Calculated properties

r²SCAN-D4//ωB97X-D3(BJ) gives the gas-phase dissociative electron attachment e⁻ + InH3(NCMe) → InH2(NCMe) + H⁻ (NCMe: acetonitrile) (remark: not checked against measurements) a thermodynamic threshold energy at 0 K of 2.34 eV.